GGA-PBEsol run on V2HfCN2 (I4/mmm, No. 139) finished: DOS within ~0.2 eV of E_F = 0.709 states/eV per atom, Voigt–Reuss–Hill shear modulus = 147.9 GPa, polycrystalline Young's modulus (Hill) = 379.8 GPa, c11 = 489.9 GPa, c12 = 220.7 GPa, c13 = 118.7 GPa
GGA-PBE run on PtTl4 (Im-3m), at 2 GPa finished: DOS within ~0.2 eV of E_F = 0.613 states/eV per atom
vdW-DF-cx run on LiZr2S4 (C2/m), -3.6% biaxial strain in the (100) plane finished: DOS within ~0.2 eV of E_F = 0.288 states/eV per atom
GGA-PBEsol run on HfTi3Si4 (Pm), -4.5% uniaxial strain along [100] finished: DOS within ~0.2 eV of E_F = 0.274 states/eV per atom, E(ε) − E(0) = 29.12 meV/atom, uniaxial stress (+ tensile, − compressive) = -13.49 GPa
rev-vdW-DF2 run on ordered HfSi1.5Ge0.5C2 (R3m, No. 160), under biaxial strain of +3% in the (0001) plane, other dimensions fixed finished: DOS within ~0.2 eV of E_F = 0.173 states/eV per atom, E(ε) − E(0) = 26.36 meV/atom, mean in-plane normal stress in the tension-positive convention = 9.666 GPa
GGA-PBE run on Mo3Co (P4/mmm), on the lattice of Fe3Co finished: DOS within ~0.2 eV of E_F = 1.085 states/eV per atom, Fermi velocity averaged over the Fermi surface = 4.000 10⁵ m/s, spin polarisation of the electronic states near the Fermi level = -9.71 %, highest spin magnetic moment among all atomic sites = 0.920 μB
r²SCAN run on Pd3In2Bi2 (C2/m) finished: DOS within ~0.2 eV of E_F = 0.404 states/eV per atom
r²SCAN run on TaN (P63/mmc), on the lattice of ZrN finished: DOS within ~0.2 eV of E_F = 0.240 states/eV per atom